DFT results

Within DFT-HSE06, the (100) surface of tetragonal Ti-Pt-Pd-Au compound TiPtPdAu (I-4m2) (film 7.9 angstroms in thickness) is found to have a density of states N(E) averaged over approximately E_F ± 0.2 eV of 0.636 states/eV per atom.
Within DFT-r2SCAN, Bi on the Y site (Bi_Y) (8-fold site) in hexagonal yttrium germanide Y5Ge3 (P63/mcm) (site fraction 1/20) is found to have a density of states N(E) averaged over approximately E_F ± 0.4 eV of 0.553 states/eV per atom.
tetragonal gallium selenide Ga2Se5 (I4/m) was studied in DFT-r2SCAN (remark: doubtful), where its hole effective mass (harmonic mean over directions) equals 0.654 m_0.
Au7Ag2In2 (C2/m) was studied in TASK, where its density of states N(E) averaged over approximately E_F ± 0.4 eV equals 0.275 states/eV per atom.